DFT results

Q: What does r2SCAN+rVV10 give for the reaction O-H* + MoF6 → O-MoF5* + HF at a full inhibitor layer of butylphosphonic acid (bound by BuPO3H2 + OH* → PC4H10O3* + H2O; 3.4 per nm²) on amorphous SiO2 with 4.1 OH/nm² (lateral cell area: 1.45 nm²) (remark: one patch of a glass that a learned potential made; the slab has a lower form)?
A: The Bader charge of the reacting O atom at the transition state is -1.46 e, the Bader charge of the reacting H atom at the transition state is 0.69 e, the Bader charge of the reacting Mo atom at the transition state is 3.15 e and the Bader charge of the reacting F atom at the transition state is -0.66 e.